Computed values

BaPt2Sb2 (space group C2/m), neutral Ba vacancy, 40-atom cell / PBEsol / density of states within about 0.4 eV of the Fermi energy: 0.507 states/eV per atom
TiMoB4 (space group P6/mmm), neutral B vacancy, 24-atom cell / r2SCAN-L / density of states within about 0.4 eV of the Fermi energy: 0.316 states/eV per atom
Ba-Sr-Zn-Ga compound Ba₂SrZn₂Ga₂ (space group R3̄m, no. 166), Ba(Sr)⁰, 28-atom cell, from the pure elements / PBEsol / defect formation enthalpy ΔHf: 0.27 eV
Ta-Nb-Co compound TaNb₂Co₉, (0001)-oriented slab, about 12 Å thick (on the ordered crystal's own axes), with Al for the outermost Co / PBEsol / density of states within about 0.2 eV of the Fermi energy: 0.935 states/eV per atom / spin polarisation of the electronic states near the Fermi level: -5.68 % / maximum local spin moment: 0.211 μB
hafnium tantalum carbide (HfTa₄C₅) (space group I4/mmm, no. 139), (001) surface plane, 11.2 Å film / r2SCAN / surface energy σ: 1.73 J/m²
MnAs₂F₁₂ (space group P1̄, no. 2) / rVV10 / CBM effective mass: 0.86 m0
Co5CuGa4 (space group P4/mmm), (101) surface, 11.1 Å film / BEEF-vdW / E_vac − EF: 4.26 eV
V-Pd compound V₂Pd₃ (space group Cmcm, no. 63), (110) surface plane, 8.9 Å film / r2SCAN / mean distance to the closest neighbouring atom: 2.541 Å / slab thickness between the outermost nuclei: 7.945 Å / minimum distance between any two atoms: 2.458 Å
Ta-Nb-Ru compound Ta₂NbRu (space group Fm3̄m, no. 225), (110) surface plane, 13.5 Å film / r2SCAN-L / calculated bandgap: 0.00 eV
In₈Te₃Se₄S (space group P3m1, no. 156), V(In)⁰ (site 3 of 8), 48-atom cell, from the pure elements / rVV10 / defect formation enthalpy ΔHf: 2.66 eV
Co3PtPd2, (100) film, about 11 Å thick (on the ordered crystal's own axes), with Ni for the outermost Pd / r2SCAN / calculated bandgap: 0.00 eV
hafnium titanium tungsten carbide (Hf₃Ti₂W₃C₄) (space group P3m1, no. 156), V(W)⁰ (site 3 of 3), 48-atom cell, from the pure elements / HSE06 (remark: doubtful: it includes the strain energy of another functional's geometry) / defect formation enthalpy ΔHf: 1.96 eV